| compound | space group | functional | formation enthalpy [eV per atom] |
|---|---|---|---|
| TiTa2VC4 | P4/mmm | DFT (PBEsol) | -0.71 |